Computed values

oxidative addition reaction PtCl₂(CO)₂ + HF → PtHCl₂F(CO)₂ in the gas phase
functional: transition-state theory with Eckart tunneling on r2SCAN-D4//ωB97X-D3(BJ)
remark: the same calculation in ωB97M-V missed its lab check on rates; a far lower saddle may exist; may be far slower at low pressure
common logarithm of the high-pressure limiting rate coefficient in cm³ molecule⁻¹ s⁻¹ at 100 °C: -49.6
common logarithm of the high-pressure limiting rate coefficient in cm³ molecule⁻¹ s⁻¹ at 200 °C: -41.8
common logarithm of the high-pressure limiting rate coefficient in cm³ molecule⁻¹ s⁻¹ at 300 °C: -36.7
common logarithm of the high-pressure limiting rate coefficient in cm³ molecule⁻¹ s⁻¹ at 400 °C: -33.1

gas-phase proton-transfer reaction TaI₅ + CH₃SH → Ta(CH₃S)I₄ + HI
functional: transition-state theory with Eckart tunneling on ωB97M-V//ωB97X-D3(BJ)
remark: this method missed its lab check on rates
common logarithm of the high-pressure limiting rate coefficient in cm³ molecule⁻¹ s⁻¹ at 100 °C: -18.1
common logarithm of the high-pressure limiting rate coefficient in cm³ molecule⁻¹ s⁻¹ at 200 °C: -17.3
common logarithm of the high-pressure limiting rate coefficient in cm³ molecule⁻¹ s⁻¹ at 300 °C: -16.8
common logarithm of the high-pressure limiting rate coefficient in cm³ molecule⁻¹ s⁻¹ at 400 °C: -16.4